DFT results

Formula; System; Functional; Remark; Change in adsorption energy from the clean surface (positive if weaker) [eV]
SiH3Cl adsorbed on Si-terminated PtSi(011) (b < a < c) precovered with 17.7 Pt nm⁻²; 1.58 nm² cell; optB88-vdW//rev-vdW-DF2; "the same calculation in rev-vdW-DF2 missed its lab check on clean surfaces; an adsorbed state may be short-lived; it may split as it lands; it binds differently on the clean surface"; -0.24